DFT results

| Formula | Space group | Theory | Elastic constant C33 [GPa] | Elastic constant C44 [GPa] | Elastic constant C66 [GPa] | experimental value |
|---|---|---|---|---|---|---|
| ZnTe | F-43m | DFT (PBE) | 62.9 | 29.7 | 29.7 | C44 31.2 GPa (300 K) |
| strontium dinitrate (Sr(NO3)2) | Pa-3, No. 205 | DFT (r2SCAN) | 48.5 | 19.5 | 19.5 | C44 15.9 GPa (cubic, single crystal, 293 K) |